First-principles data

## FeSbO3 [R-3]
r2SCAN+rVV10 results
energy of formation: -1.5 eV per atom